Computed values

DFT-r2SCAN run on Au2 Mg1 S2 Se2 Si1 (C2, No. 5) finished: ΔEf = -0.58 eV per atom
DFT-HSE06 run on Ag2 B2 S3 Se1 (P1, No. 1), ordering with P1 symmetry, 42% of pairs unlike finished: E_rel (reference: C2 ordering, 46% unlike pairs) = 2.389 meV/atom
PET-OMat-S (machine-learned potential) run on Ca3Hg2As4 (C2/m), on the lattice of Ca3Zn2As4 finished: bulk modulus B = 61 GPa
HSE06+D3(BJ) run on Ga1 In7 S4 Se4 (P3m1, No. 156) finished: computed minimum direct band gap = 1.386 eV